First-principles data

## theta-Al2O3 in C2/m, vacancy of O, charge +1, spin 1/2, on the O site with 3 Al at a mean 1.83 Å, about Cs symmetry
DD-PBE0 on HSE06 geometries results
remark: this charge is never the stable one
total net spin on aluminum atoms: 0.69 electrons
total net spin on oxygen atoms: 0.31 electrons

## AlN, point defect Cl_N, net charge +1, electron spin 1/2, roughly Cs local symmetry
HSE results
total net spin on aluminum atoms: 0.64 electrons
total net spin on chlorine atoms: 0.00 electrons
total net spin on nitrogen atoms: 0.35 electrons